Calculated properties

formula	symmetry	system	method	computed bandgap energy [eV]	experiment
Hf2Ni4ZnGa	P-3m1	+0.8% uniaxial strain along [1-100]	PBEsol	0.00	-
tetradymite-type Bi2SeTe2	R-3m	-	r2SCAN+rVV10	0.51	band gap = 0.3 eV
B20 chromium monogermanide	P213	at 9 GPa	optB86b-vdW	0.00	-
MgLi2SiTe4	I-42m	-	PBE0	2.99	-
AgCu4NiSn2	Pm	-	SCAN	0.00	-
Au2Pb3	P63/mmc	-	HISS	0.00	-
chalcopyrite zinc germanium diarsenide	I-42d	at 0.5 GPa	r2SCAN0	1.82	ZnGeAs2 (chalcopyrite, I-42d) at ambient pressure: band gap = 1.15 eV (at Γ)
RuCo2NiAl4	P4/mmm	+1.2% biaxial strain in the (100) plane	HSE06	0.00	-
tellurium disulfide	P212121	-	rev-vdW-DF2	0.74	-
MgHg5S2Te4	P3m1	+2.4% biaxial strain in the (0001) plane	LDA	0.00	-
K3In2Br5	I4/mmm	-1.2% biaxial strain in the (100) plane	GW (G0W0 from r2SCAN)	2.98	-
Au2AgCu2In	P3m1	-	r2SCAN	0.00	-